Si(110) covered with hydrogen except at the reacting site, band of the Si-H stretch of SiH bonded to three Si (2 modes per cell) at the reacting site before the step Si2H6(g) → SiH3* + SiH3* (at two bonded surface atoms (bare Ge and bare Ge)), 1.3 nm² cell / rev-vdW-DF2 / intensity-weighted mean harmonic frequency: 2063 1/cm